Simulation summary

DFT (PBEsol) run on KMgAs [No. 129], temperature: 300 finished: largest eigenvalue of the κl tensor at 300 K (Peierls–Boltzmann equation, DFT-PBEsol) = 4.96 W/m-K, average lattice thermal conductivity of the isotopically pure crystal at 300 K (BTE, PBEsol) = 3.91 W/m-K, 4ph share of the total scattering rate of heat-carrying phonons in a PBEsol phonon BTE calculation at 300 K = 13 %, thermal-conductivity-weighted median phonon mean free path Λ50 at 300 K (Boltzmann transport, PBEsol) = 19.2 nm, lattice thermal conductivity along the a axis at 300 K from the Boltzmann transport equation with the PBEsol functional = 4.96 W/m-K, κL along b at 300 K (BTE, PBEsol) = 4.96 W/m-K